{"compound": "wurtzite GaN with Be on 18.8% of the cation sites and compensating vacancies on 6.25% of the N sites", "system": "stress-free, one quasi-random Ga39Be9N45 cell, single domain", "method": "r²SCAN+rVV10", "remark": "not checked against measurements", "C11 [GPa]": 315, "C12 [GPa]": 122, "C13 [GPa]": 92, "C33 [GPa]": 350, "C44 [GPa]": 83}
{"compound": "bond scission of adsorbed CH3NCH2 that gives CH3NCH* and H* on tungsten (110)", "method": "harmonic transition-state theory on optB88-vdW//rev-vdW-DF2", "remark": "the same calculation in rev-vdW-DF2 missed its lab check on barriers", "log10 k_f(200 °C) in s⁻¹": 11.0, "log10 k_f(300 °C) in s⁻¹": 11.4, "log10 k_f(400 °C) in s⁻¹": 11.7, "log10 of the reverse rate constant in s⁻¹ at 300 °C, per site at unit coverages": 4.7, "log10 of the reactive sticking probability at 300 °C": 0.0}
{"compound": "(110)-oriented rock-salt SrO/BaO superlattice", "system": "3 and 1 cation planes in turn, stress-free, space group Pmmm, pseudocubic axes a ≤ b", "method": "LDA", "remark": "the same calculation in PBEsol on the r2SCAN+rVV10 structure missed its lab check", "electronic dielectric constant along a": 4.00, "optical dielectric constant along the b axis": 4.00, "electronic (ion-clamped) permittivity along c": 4.01}
{"compound": "amorphous Si3N4 with 4.3 F and 4.3 NH per nm²", "system": "reaction Hf(NMe2)4 → Hf(NMe2)3* + NMe2* (opening one of the surface's Si-N bonds; Hf(NMe2)4 = tetrakis(dimethylamido)hafnium), 1.16 nm² cell", "method": "rev-vdW-DF2//r²SCAN+rVV10", "remark": "not checked against measurements; its edge-sharing tetrahedra may be unusually reactive; one patch of a glass that a learned potential made; the slab has a lower form", "ΔE, separated reactants → adsorbed products [eV]": -1.23}
{"compound": "clean Si(001)-(2×1) surface", "system": "band of the bend of SiH bonded to two Si and Sn (the lower in wavenumber of 2 such; one mode per cell) at the reacting site after the step SiH4(g) → SiH3* + H* (at the two atoms of one dimer (bare Si and bare Sn)), 2.4 nm² cell", "method": "PBEsol", "remark": "the product may have lower forms", "ν̃_harm [cm^-1]": 543}
{"compound": "ZrO2 in the polar orthorhombic Pca2_1 structure with Al replacing 12.5% and Ti replacing 6.25% of the cations, charge-balanced by vacancies on 3.12% of the O sites", "system": "stress-free, one quasi-random Zr26Al4Ti2O62 cell, single domain, axis 1 the long one and 3 along the polarization as counted from fluorite", "method": "r²SCAN+rVV10", "remark": "not checked against measurements", "C44 [GPa]": 69, "C55 [GPa]": 48, "C66 [GPa]": 80}
{"compound": "In_Rh in Rh(110) (site depth 4.0 Å)", "method": "BEEF-vdW on rescaled rev-vdW-DF2 geometries", "remark": "the same calculation in rev-vdW-DF2 missed its lab check on pure metals", "ΔE for host + InH3(g) → host with In in place of one Rh + 3/2 H2(g) + Rh(s) [eV]": -2.40, "energy of segregation from the corresponding site 5.2 Å deep to this site (negative if favorable) [eV]": -0.08}
{"compound": "gaseous EtSH", "system": "name: ethanethiol", "method": "PBE0-D3(BJ)//ωB97X-D3(BJ)", "IE_v [eV]": 9.15, "adiabatic ionisation potential (AIP) [eV]": 9.05}
{"compound": "calcium–lanthanum neutral-atom pair in isolation", "system": "lowest electronic state found, relative to the separate atoms", "method": "scalar-relativistic MP2", "remark": "not checked against measurements; less sure, as one determinant describes the pair poorly", "interaction potential at an internuclear distance of 2.2 Å [eV]": 2.923, "interaction potential at an internuclear distance of 2.4 Å [eV]": 1.852, "interaction potential at an internuclear distance of 2.8 Å [eV]": 0.743}
{"compound": "amorphous SiO2 surface with an OH density of 4.1 nm⁻²", "system": "tetrakis(dimethylamido)hafnium adsorbed on a full inhibitor layer of butyl(dimethylamino)dimethylsilane (bound by SiMe2(nBu)(NMe2) + H* → SiC6H15* + C2H7N; 2.1 per nm²), less one molecule per cell,, 1.45 nm² cell, gas at 10 Pa", "method": "transition-state theory on r²SCAN+rVV10", "remark": "not checked against measurements; one patch of a glass that a learned potential made; the slab has a lower form; with estimated vibrations", "base-10 logarithm of the equilibrium fractional coverage of the intact adsorbate at 250 °C, without reactions": -5.3}
{"compound": "bare Co(0001) surface", "system": "ordered monolayer of the sulfonic acid C12H26O3S (R-SO3H → RSO3* + ½ H2, R = dodecyl)", "method": "r²SCAN+rVV10 on rev-vdW-DF2 geometries", "remark": "not checked against measurements; a small difference, which magnifies errors", "energy change per molecule added on taking the packing density from 3.17 to 3.81 per nm² (negative if energy is released) [eV]": -2.9, "energy change per molecule added on taking the packing density from 3.81 to 4.76 per nm² (negative if energy is released) [eV]": -2.4}
{"compound": "a free-standing (010) film of 6 cation layers cut from monoclinic (P21/c) Hf0.5Zr0.5O2", "system": "Hf and Zr in alternate planes, at -3% biaxial strain, bare", "method": "r²SCAN+rVV10", "remark": "not checked against measurements", "mean bond distance from O to its 2 nearest-neighbor cations at the surface where the vacuum level is higher [angstrom]": 1.96, "average Bader charge of O bonded to 2 cations at the surface with the higher vacuum level [e]": -1.23, "mean bond distance from O to its 4 nearest-neighbor cations at the surface where the vacuum level is higher [angstrom]": 2.20, "average Bader charge of O bonded to 4 cations at the surface with the higher vacuum level [e]": -1.36}